Computed values

monoclinic Bi6CoO16S2 (C2) | r2SCAN+U | specific heat at constant volume at 298 K 0.289 J g⁻¹ K⁻¹
Ga2SbAs (I-42d) | r2SCAN+rVV10 | specific heat at constant volume at 298 K 0.279 J g⁻¹ K⁻¹